First-principles data

NiPtSi2 (Pmc2_1), at 10 GPa by PBEsol -> lowest q = 0 optical phonon frequency ν_opt (minus sign if imaginary) 90.16 cm-1
P4Te3 (R-3m) by r²SCAN+rVV10 -> E_form 0.3 eV per atom